DFT results

| Formula | Space group | Case | Functional | Aluminum-27 nuclear quadrupole coupling eQV_zz/h [MHz] | ∫(ρ↑ − ρ↓) dV over the atom's Voronoi cell [electrons] |
|---|---|---|---|---|---|
| α-Al₂O₃ | R3̄c, #167 | complex of a vacancy on the aluminum sublattice and carbon on the aluminum site, charge -1, spin 1/2, about C1 symmetry, nucleus: Al with 6 O at 1.89 to 1.95 Å, part of the defect, 5.84 Å from the atom with the most spin | r²SCAN on HSE06 geometries | 3.69 | 0.000 |
| wurtzite AlN | P63mc | Al on N's site, charge 0, spin 1, about C3v symmetry, nucleus: Al with 4 Al at 2.29 to 2.33 Å, part of the defect and with the most spin | PBEsol on HSE06 geometries | -24.3 | 0.725 |